Task: estimate the HSE06 on r2SCAN geometries result for an O atom (bonded to 3 Ga at 1.84 to 1.96 Å) (the lower in coupling of 2 such) in amorphous form of Ga2O3 (defect-free, melt-quenched sample 6) (remark: such values missed their lab check; a learned potential made the glass).
Answer: ¹⁷O quadrupolar coupling constant C_Q 5.97 MHz

Task: estimate the HSE06 ΔSCF result for an In atom (bonded to 5 O at 2.08 to 2.19 Å; 2.7 Å from the defect's centre; 3.5 Å into the amorphous In2O3 from the interface) at interstitial H (charge +1; 2.1 Å into the amorphous In2O3 from the interface) in a stack of amorphous In2O3 with an amorphous HfO2 overlayer (remark: atoms' shifts narrowly missed their lab check; one small model of the interface).
Answer: ΔBE(In 3d) vs. the interior mean of defect-free amorphous In2O3 0.35 eV

Q: What does r²SCAN give for a Ga atom (bonded to 4 O; to 5 O without the defect; 1.84 Å from the defect) at an O vacancy (charge 0; the missing O was bonded to 3 In and 1 Ga; nearest metals In at 1.5 Å, Ga at 1.8 Å, In at 2.3 Å, In at 2.4 Å and Zn at 3.0 Å) in a-InGaZnO (In:Ga:Zn = 3:1:2) (remark: not checked against measurements; a learned potential made the glass; it may ionize in a larger cell; with the core hole its sign may differ)?
A: The initial-state contribution to the Ga 1s binding energy shift from the average over Ga atoms in the defect-free film is 0.30 eV and the initial-state Ga 1s core-level binding energy shift relative to the same atom in the defect-free structure is 0.34 eV.

Task: estimate the DD-r2SCAN result for a chromium substitutional (Cr_C) in diamond (C) (spin-polarized, total moment 2 μB at charge state 0 and 1 μB at charge state -1) (remark: such values missed their lab check).
Answer: vertical photoluminescence energy for electron capture at charge 0 1.22 eV, E_opt (vertical), electron photoionization to the conduction band from charge -1 1.29 eV, E_em for hole capture at q = -1 (vertical, if radiative) 4.30 eV and Franck-Condon photoionization energy for hole release from charge 0 4.36 eV

Task: estimate the transition-state theory on rev-vdW-DF2 on r2SCAN+rVV10 geometries result for one H2 molecule in amorphous WO3 (remark: not checked against measurements; a learned potential made the glass; its cells are open ones, with large voids; may be far too high, as there is hardly a barrier; uncertain by an order of magnitude or more; a real film may be far more permeable; in some cells a lower path may be missing, or the top is approximate, as no saddle converged).
Answer: decadic logarithm of the gas permeability coefficient in mol/(m s Pa), low-concentration limit, 25 °C, median of 3 model cells -11.0, decadic logarithm of the gas permeability coefficient in mol/(m s Pa), low-concentration limit, 200 °C, median of 3 model cells -11.1 and decadic logarithm of the gas permeability coefficient in mol/(m s Pa), low-concentration limit, 400 °C, median of 3 model cells -11.0

Q: What does rev-vdW-DF2 give for the transfer of one hydrogen atom from CH3CH2OH* to the surface, leaving CH3CHOH*, on Mo(110) initially covered with 2.3 EtCp groups/nm² (1.75 nm² surface supercell) (remark: this method missed its lab check on clean surfaces' barriers)?
A: The intrinsic activation energy of the surface step, from the adsorbed reactant is 0.87 eV, the transition-state energy relative to the separately adsorbed products is 1.45 eV and the transition-state level on the energy profile, with the gas-phase reactant as zero is 0.40 eV.

Q: What does r²SCAN give for an O atom (bonded to 2 Ga and 2 Zn; 3.61 Å from the defect) at interstitial H (charge -1; as a hydroxyl; nearest metals Zn at 2.3 Å, Ga at 2.4 Å, Ga at 2.5 Å, Zn at 2.6 Å and Ga at 3.3 Å) in a-GaZnO (Ga:Zn = 2:1) (remark: such values missed their lab check; a learned potential made the glass; it may ionize in a larger cell; metals trap two of the electrons)?
A: The ¹⁷O quadrupolar coupling constant C_Q is 4.04 MHz and the asymmetry parameter of the nuclear quadrupole interaction is 0.53.

Q: What does rev-vdW-DF2 give for Mg_3 on the α-cristobalite SiO2(101) surface, surface F concentration 4.9 nm⁻² (non-reacted adsorption configuration) (remark: the same calculation in r2SCAN+rVV10 missed its lab check; the flat form isn't level)?
A: The energy difference between heaped or upright and flat-lying structures (former minus latter) is 0.07 eV.

Q: What does r2SCAN+rVV10//rev-vdW-DF2 give for the reaction Rh(C2H4)2(Cp)* → Rh(C2H4)2* + (Cp)* on Rh(111) precovered with 5.1 O per nm² (1.57 nm² cell) (remark: the same calculation in rev-vdW-DF2 missed its lab check on clean surfaces' barriers; the energy of spin polarization is rev-vdW-DF2's; the clean surface's value is doubtful; only an estimate, as no saddle converged; the slab's lower magnetic state isn't used)?
A: The transition-state energy relative to that on the clean surface, both referenced to the gas phase is 0.46 eV.

Q: What does HSE06 on r2SCAN geometries give for an O atom (bonded to 3 In and 1 Ga at 1.90 to 2.41 Å) in a-InGaZnO (In:Ga:Zn = 2:3:1) (defect-free, melt-quenched sample 5) (remark: such values missed their lab check; a learned potential made the glass)?
A: The ¹⁷O quadrupolar coupling constant C_Q is -3.09 MHz.

Q: What does ωB97X-D3(BJ) give for gas-phase protolytic ligand exchange between PtF6 and (CH3)3CNH2 forming Pt((CH3)3CNH)F5 and HF?
A: The bond length r(Pt–F) (reactant 1, reacting bond) is 1.82 Å, the BO_Mayer(Pt–F) of the reacting bond in reactant 1 is 0.93, the net charge on the Pt atom in reactant 1 by Hirshfeld partitioning is 1.05 e, the H–N interatomic distance for the bond undergoing reaction in the second reactant is 1.02 Å and the BO_Mayer(H–N) of the reacting bond in reactant 2 is 0.99.

Q: What does r2SCAN+rVV10 give for wurtzite GaN with Sr on 4.17% of the cation sites and Ge on 4.17% of the cation sites (stress-free, one quasi-random Ga44Sr2Ge2N48 cell)?
A: The unit-cell volume per cation site is 23.20 Å^3, the c-to-a ratio is 1.627 and the mean internal coordinate u is 0.3770.